{"formula": "ScAgSe2", "sg": "P-3m1", "case": "(10-10) surface, 13.4 Å film", "xc": "r2SCAN", "surface energy [J/m2]": 0.6}